Computed values

| Compound | Case | Functional | Remark | Bond dissociation energy at 0 K [eV] |
|---|---|---|---|---|
| unimolecular decomposition of ReO3F(g) to ReO3(g) and F(g) | - | CCSD(T)//ωB97X-D3(BJ) | not checked against measurements; some of this molecule's thresholds have a large triples correction | 5.38 |
| gas-phase dissociation Hnacnac → CH3NC(CH3)CHC(CH3)NH + CH3 | parent molecule: N,N'-dimethyl-2,4-pentanediimine (enamine) | PBE0-D3(BJ)//ωB97X-D3(BJ) | not checked against measurements | 3.12 |
| the gas-phase dissociation MoOCl(OiPr) → MoOCl + OiPr | - | B2GP-PLYP-D3(BJ)//ωB97X-D3(BJ) | not checked against measurements | 4.36 |
| unimolecular gas-phase decomposition of PtBr(CO)2 to PtBr(CO) + CO | - | B2GP-PLYP-D3(BJ)//ωB97X-D3(BJ) | not checked against measurements | 1.15 |
| the gas-phase dissociation ZrCp2Cl → ZrCp2 + Cl | - | ωB97M-V//ωB97X-D3(BJ) | not checked against measurements | 5.27 |
| the gas-phase dissociation Rh(hfac)(CO)2 → Rh(CO)2 + hfac | hfac: hexafluoroacetylacetonato | r2SCAN-D4//ωB97X-D3(BJ) | not checked against measurements | 4.49 |
| the gas-phase dissociation SbMe2(NHMe) → SbMe2 + NHMe | - | r2SCAN-D4//ωB97X-D3(BJ) | not checked against measurements | 2.26 |
| gas-phase dissociation PhNO2 → Ph + NO2 | parent molecule: nitrobenzene | r2SCAN-D4//ωB97X-D3(BJ) | not checked against measurements | 2.85 |
| gas-phase dissociation Si(OMe)2(OEt) → Si(OMe)(OEt) + OCH3 | - | B2GP-PLYP-D3(BJ)//ωB97X-D3(BJ) | not checked against measurements | 2.86 |
| gas-phase dissociation Ir(iPr-amd)(CO) → Ir(iPr-amd) + CO | iPr-amd: N,N'-diisopropylacetamidinato | PBE0-D3(BJ)//ωB97X-D3(BJ) | not checked against measurements | 3.39 |
| unimolecular decomposition of CH2FCN(g) to CHFCN(g) and H(g) | parent molecule: fluoroacetonitrile | r2SCAN-D4//ωB97X-D3(BJ) | not checked against measurements | 3.59 |
| gas-phase dissociation ZnCl(hfac) → ZnCl + hfac | hfac: hexafluoroacetylacetonato | PBE0-D3(BJ)//ωB97X-D3(BJ) | not checked against measurements | 4.16 |
| unimolecular decomposition of RhBr3(g) to RhBr2(g) and Br(g) | - | ωB97M-V//ωB97X-D3(BJ) | not checked against measurements; a ground state's spin is unsure | 1.57 |
| gas-phase dissociation Ir(hfac)(CO) → Ir(hfac) + CO | hfac: hexafluoroacetylacetonato | PBE0-D3(BJ)//ωB97X-D3(BJ) | not checked against measurements | 3.13 |
| the gas-phase dissociation Ru(MeCp)(NH2) → Ru(NH2) + MeCp | - | B2GP-PLYP-D3(BJ)//ωB97X-D3(BJ) | not checked against measurements | 4.84 |
| gas-phase dissociation SiF(OEt) → Si(OEt) + F | - | PBE0-D3(BJ)//ωB97X-D3(BJ) | not checked against measurements | 6.29 |
| gas-phase dissociation Si(iBu)Cl2 → SiCl2 + iBu | - | PBE0-D3(BJ)//ωB97X-D3(BJ) | not checked against measurements | 2.07 |
| gas-phase dissociation TaCl4(OMe) → TaCl4 + OCH3 | - | B2GP-PLYP-D3(BJ)//ωB97X-D3(BJ) | not checked against measurements | 4.25 |
| bond breaking in a free RhS molecule to give neutral Rh and S atoms | - | CCSD(T)//ωB97X-D3(BJ) | not checked against measurements; some of this molecule's thresholds have a large triples correction; a ground state's spin is unsure; an atom's spin-orbit lowering may be too small | 3.55 |
| the gas-phase dissociation Mo(C2H4)(CO)5 → Mo(CO)5 + C2H4 | - | B2GP-PLYP-D3(BJ)//ωB97X-D3(BJ) | not checked against measurements | 1.25 |
| the gas-phase dissociation [AlH3]2 → AlH3 + AlH3 | - | r2SCAN-D4//ωB97X-D3(BJ) | not checked against measurements | 1.58 |
| gas-phase dissociation TeH(OMe) → Te(OMe) + H | - | ωB97M-V//ωB97X-D3(BJ) | not checked against measurements | 2.59 |
| gas-phase dissociation GaMeCl → GaCl + CH3 | - | B2GP-PLYP-D3(BJ)//ωB97X-D3(BJ) | not checked against measurements | 0.82 |
| gas-phase dissociation GeEtCl → GeCl + C2H5 | - | CCSD(T)//ωB97X-D3(BJ) | not checked against measurements | 2.57 |
| gas-phase dissociation GaMe2(nPr) → GaMe(nPr) + CH3 | - | B2GP-PLYP-D3(BJ)//ωB97X-D3(BJ) | not checked against measurements | 3.18 |
| gas-phase dissociation NEtMe2 → CH3N(CH2)CH2CH3 + H | parent molecule: ethyldimethylamine | CCSD(T)//ωB97X-D3(BJ) | not checked against measurements | 3.92 |
| the gas-phase dissociation H2O2 → HO2 + H | parent molecule: hydrogen peroxide | CCSD(T)//ωB97X-D3(BJ) | not checked against measurements | 3.67 |
| the gas-phase dissociation Sn(NCO)4 → Sn(NCO)3 + NCO | - | B2GP-PLYP-D3(BJ)//ωB97X-D3(BJ) | not checked against measurements | 3.68 |
| unimolecular decomposition of TiF2(NH3)(g) to TiF(NH3)(g) and F(g) | - | r2SCAN-D4//ωB97X-D3(BJ) | not checked against measurements; a ground state's spin is unsure | 6.62 |
| the gas-phase dissociation NtBu → (CH3)2CN + CH3 | parent molecule: tert-butylnitrene | PBE0-D3(BJ)//ωB97X-D3(BJ) | not checked against measurements | 0.80 |
| unimolecular decomposition of TeHCl(g) to TeCl(g) and H(g) | - | r2SCAN-D4//ωB97X-D3(BJ) | not checked against measurements | 2.52 |
| unimolecular decomposition of SiFI3(g) to SiFI2(g) and I(g) | - | r2SCAN-D4//ωB97X-D3(BJ) | not checked against measurements | 2.87 |